DFT results

According to ωB97M-V//ωB97X-D3(BJ), the Zr⁻ + Br channel of DEA to gaseous ZrBr (remark: not checked against measurements; includes a large, rough spin-orbit shift; a ground state's spin is unsure; an atom's spin-orbit lowering may be too small) has a thermodynamic threshold (T = 0 K) of 3.61 eV. At the PBE0-D3(BJ)//ωB97X-D3(BJ) level, the gas-phase dissociative electron attachment e⁻ + ZnMe2(PMe3) → ZnMe(PMe3) + CH3⁻ (remark: not checked against measurements) shows a thermodynamic threshold (T = 0 K) of 3.09 eV. At the CCSD(T)//ωB97X-D3(BJ) level, the electron-impact fragmentation of SiCl3(O2CH) gas into the positive ion SiCl3⁺ and the negative ion O2CH⁻ (remark: not checked against measurements) shows a thermodynamic threshold (T = 0 K) of 9.46 eV. According to PBE0-D3(BJ)//ωB97X-D3(BJ), the gas-phase dissociative ionization e⁻ + ZrCl3(OAc) → ZrCl2(OAc)⁺ + Cl + 2 e⁻ (remark: not checked against measurements) has a thermodynamic threshold (T = 0 K) of 11.36 eV. At the CCSD(T)//ωB97X-D3(BJ) level, the gas-phase dissociative ionization e⁻ + SF3 → SF2 + F⁺ + 2 e⁻ (remark: not checked against measurements) shows a thermodynamic threshold (T = 0 K) of 19.66 eV. According to CCSD(T)//ωB97X-D3(BJ), dissociative electron attachment to gas-phase BiCl yielding Cl⁻ and Bi (remark: not checked against measurements) has a thermodynamic threshold (T = 0 K) of -0.59 eV. According to PBE0-D3(BJ)//ωB97X-D3(BJ), the gas-phase dissociative ionization e⁻ + Al(iPr)Cl2 → Al(iPr)Cl⁺ + Cl + 2 e⁻ (remark: not checked against measurements) has a thermodynamic threshold (T = 0 K) of 11.75 eV. At the r²SCAN-D4//ωB97X-D3(BJ) level, the gas-phase dissociative ionization e⁻ + HfCp2(OH)2 → HfCp2(OH)⁺ + OH + 2 e⁻ (remark: not checked against measurements) shows a thermodynamic threshold (T = 0 K) of 10.34 eV. At the PBE0-D3(BJ)//ωB97X-D3(BJ) level, the gas-phase dissociative electron attachment e⁻ + SnCp2 → SnCp + Cp⁻ (remark: not checked against measurements) shows a thermodynamic threshold (T = 0 K) of 0.97 eV. At the r²SCAN-D4//ωB97X-D3(BJ) level, the loss of Cl⁻ from TiCl4(PH3) on gas-phase electron attachment to leave neutral TiCl3(PH3) (remark: not checked against measurements) shows a thermodynamic threshold (T = 0 K) of 0.08 eV. According to PBE0-D3(BJ)//ωB97X-D3(BJ), the gas-phase ion-pair formation e⁻ + BeO → Be⁺ + O⁻ + e⁻ (remark: not checked against measurements) has a thermodynamic threshold (T = 0 K) of 12.00 eV. At the B2GP-PLYP-D3(BJ)//ωB97X-D3(BJ) level, the gas-phase dissociative electron attachment e⁻ + ZnCpCl → ZnCl + Cp⁻ (remark: not checked against measurements) shows a thermodynamic threshold (T = 0 K) of 1.09 eV. At the r²SCAN-D4//ωB97X-D3(BJ) level, the gas-phase dissociative ionization e⁻ + Si(OH)2(OMe) → Si(OH)2⁺ + OCH3 + 2 e⁻ (remark: not checked against measurements) shows a thermodynamic threshold (T = 0 K) of 11.72 eV. At the PBE0-D3(BJ)//ωB97X-D3(BJ) level, the gas-phase electron-impact dissociative ionization e + AsOF2 → AsOF⁺ + F + 2e (remark: not checked against measurements) shows a thermodynamic threshold (T = 0 K) of 13.72 eV. According to r²SCAN-D4//ωB97X-D3(BJ), the gas-phase electron-impact dissociative ionization e + HfH2F2 → HfHF2⁺ + H + 2e (remark: not checked against measurements) has a thermodynamic threshold (T = 0 K) of 11.04 eV. According to PBE0-D3(BJ)//ωB97X-D3(BJ), the gas-phase dissociative ionization e⁻ + Ni(OH)(acac) → Ni(OH)⁺ + acac + 2 e⁻ (acac: acetylacetonato) (remark: not checked against measurements) has a thermodynamic threshold (T = 0 K) of 12.49 eV. At the B2GP-PLYP-D3(BJ)//ωB97X-D3(BJ) level, the loss of O⁻ from CF3O on gas-phase electron attachment to leave neutral CF3 (parent molecule: trifluoromethoxy radical) (remark: not checked against measurements) shows a thermodynamic threshold (T = 0 K) of 2.68 eV. At the CCSD(T)//ωB97X-D3(BJ) level, the gas-phase dissociative electron attachment e⁻ + SiCpH3 → SiCpH2⁻ (rearranged) + H (remark: not checked against measurements) shows a thermodynamic threshold (T = 0 K) of 2.29 eV. At the CCSD(T)//ωB97X-D3(BJ) level, the gas-phase dissociative ionization e⁻ + GeH2Et → GeHEt + H⁺ + 2 e⁻ (remark: not checked against measurements) shows a thermodynamic threshold (T = 0 K) of 15.99 eV. According to ωB97M-V//ωB97X-D3(BJ), the gas-phase ion-pair formation e⁻ + Pd(allyl)(OH) → Pd(allyl)⁺ + OH⁻ + e⁻ (remark: not checked against measurements) has a thermodynamic threshold (T = 0 K) of 7.85 eV. At the CCSD(T)//ωB97X-D3(BJ) level, the gas-phase dissociative ionization e⁻ + SiH3(NiPr2) → SiH3⁺ + NiPr2 + 2 e⁻ (remark: not checked against measurements) shows a thermodynamic threshold (T = 0 K) of 11.85 eV. According to ωB97M-V//ωB97X-D3(BJ), the gas-phase ion-pair formation e⁻ + InBr3(CO) → InBr2(CO)⁺ + Br⁻ + e⁻ (remark: not checked against measurements) has a thermodynamic threshold (T = 0 K) of 7.44 eV. According to B2GP-PLYP-D3(BJ)//ωB97X-D3(BJ), the loss of Cl⁻ from SnFCl2 on gas-phase electron attachment to leave neutral SnFCl (remark: not checked against measurements) has a thermodynamic threshold (T = 0 K) of -1.89 eV. According to ωB97M-V//ωB97X-D3(BJ), the gas-phase dissociative electron attachment e⁻ + ZnMe(OH) → Zn(OH) + CH3⁻ (remark: not checked against measurements) has a thermodynamic threshold (T = 0 K) of 3.21 eV.